At the r²SCAN+U level, RbK2UF6 (R3) shows a conduction-band effective mass parallel to the ab plane of 0.63 m₀ and an electron effective mass along the c axis of 0.59 m₀. At the r²SCAN+rVV10 level, Ba4SnS5 (I4, No. 79) shows a conduction-band effective mass parallel to the ab plane of 0.39 m₀ and an electron effective mass along the c axis of 1.0 m₀. According to r²SCAN, CsRuP2O7 (C2, No. 5) has an effective electron mass at 7° to the a* axis of 12 m₀ and a conduction-band effective mass along b of 32 m₀. According to r²SCAN, NaCrSnS4 (Pm, No. 6) has an effective mass of electrons along the crystallographic a axis of 0.41 m₀, a conduction-band effective mass along b of 0.59 m₀ and an electron effective mass perpendicular to the ab plane of 2.0 m₀. According to r²SCAN+U, Tl3CrF6 (P2_1/c, No. 14) has a me* at 16° from the ab-plane normal of 0.54 m₀, an electron m* at 16° relative to the a axis of 0.63 m₀ and a conduction-band effective mass along b of 0.81 m₀. At the r²SCAN+rVV10 level, Cu3P4S3I3 (Pnma, No. 62) shows an effective mass of electrons along the crystallographic a axis of 1.5 m₀, a conduction-band effective mass along b of 2.3 m₀ and an electron effective mass along the c axis of 9.4 m₀. At the r²SCAN level, dysprosium iodate (P2_1/c, No. 14) shows a me* at 20° from [101] of 2.5 m₀, a conduction-band effective mass along b of 3.7 m₀ and a me* at 14° from [10−1] of 5.8 m₀. At the r²SCAN level, PaVO4F (C2/m, No. 12) shows a me* at 12° from [10−1] of 2.8 m₀, a me* at 7° from [101] of 11 m₀ and a conduction-band effective mass along b of 12 m₀. At the r²SCAN+rVV10 level, Tl2YUS4 (P2/m, No. 10) shows a me* at 18° from the ab-plane normal of 0.75 m₀, a conduction-band effective mass along b of 1.5 m₀ and an electron m* at 18° relative to the a axis of 1.8 m₀. According to r²SCAN, CuInHfSe3 (Cmcm, No. 63) has an effective mass of electrons along the crystallographic a axis of 0.24 m₀, an electron effective mass along the c axis of 1.6 m₀ and a conduction-band effective mass along b of 3.8 m₀. According to r²SCAN, LaRhH4 (Immm, No. 71) has an effective mass of electrons along the crystallographic a axis of 0.11 m₀, a conduction-band effective mass along b of 0.30 m₀ and an electron effective mass along the c axis of 0.59 m₀. According to r²SCAN+rVV10, K2RaSnTe4 (I-42m, No. 121) has a conduction-band effective mass parallel to the ab plane of 0.43 m₀ and an electron effective mass along the c axis of 0.37 m₀. According to r²SCAN+U, Sr4MnTaO8 (Cmmm, No. 65) has an effective mass of electrons along the crystallographic a axis of 1.1 m₀, an electron effective mass along the c axis of 1.1 m₀ and a conduction-band effective mass along b of 8.2 m₀. At the r²SCAN+rVV10 level, Ba2MgSb2 (Cmc2_1, No. 36) shows an effective mass of electrons along the crystallographic a axis of 0.19 m₀, an electron effective mass along the c axis of 0.69 m₀ and a conduction-band effective mass along b of 0.85 m₀. At the r²SCAN+rVV10 level, LiHAt (C2/m, No. 12) shows a conduction-band effective mass along b of 0.37 m₀, an effective electron mass at 15° to the a* axis of 0.38 m₀ and an effective electron mass at 15° to the c direction of 1.3 m₀. According to r²SCAN, Ba2Cu(AsO4)2 (C2/m, No. 12) has a conduction-band effective mass along b of 4.5 m₀ and an electron m* at 2° relative to the a axis of 18 m₀. According to r²SCAN+rVV10, Tl5AcS4 (C2/m, No. 12) has a conduction-band effective mass along b of 0.26 m₀, a me* at 25° from the ab-plane normal of 0.28 m₀ and a me* at 6° from [10−1] of 0.77 m₀. At the r²SCAN+rVV10 level, SrCa2BiP (P4/mmm, No. 123) shows a conduction-band effective mass parallel to the ab plane of 0.14 m₀ and an electron effective mass along the c axis of 0.049 m₀. According to r²SCAN+rVV10, ZrSnS3 (P2_1/m, No. 11) has a conduction-band effective mass along b of 0.45 m₀, an electron effective mass along the c axis of 1.4 m₀ and an electron effective mass perpendicular to the bc plane of 3.2 m₀. According to r²SCAN, Rb2Zr(PO4)2 (P-3) has a conduction-band effective mass parallel to the ab plane of 2.2 m₀. At the r²SCAN+rVV10 level, Tl2LaP2S7 (C2/m, No. 12) shows a conduction-band effective mass along b of 0.71 m₀, a me* at 5° from the ab-plane normal of 1.4 m₀ and an electron m* at 5° relative to the a axis of 3.4 m₀. According to r²SCAN+rVV10, Pu2NI3 (C2/m, No. 12) has a conduction-band effective mass along b of 4.5 m₀, an effective electron mass at 5° to the a* axis of 33 m₀ and an effective electron mass at 5° to the c direction of 49 m₀. At the r²SCAN+U level, Ba2CmWO6 (C2/m, No. 12) shows an effective electron mass at 4° to the a* axis of 0.57 m₀, an effective electron mass at 4° to the c direction of 1.6 m₀ and a conduction-band effective mass along b of 1.7 m₀. At the r²SCAN+U level, Bi2NiTiO6 (R3, No. 146) shows a conduction-band effective mass parallel to the ab plane of 1.6 m₀ and an electron effective mass along the c axis of 0.80 m₀.